Simulation summary

1. beta-Si3N4 (10-10) (clean surface), surface Si atom (bonded to 3 N, and to Ru of the adsorbate; 0.5 Å above the adsorbate-free surface's top heavy atom) beside intact adsorbed RuCp2, 0.76 nm⁻² coverage: r2SCAN+rVV10 shortest bond length Si-N 1.71 Å, longest bond length Si-N 1.73 Å, bond length Si-Ru (to the adsorbate) 2.62 Å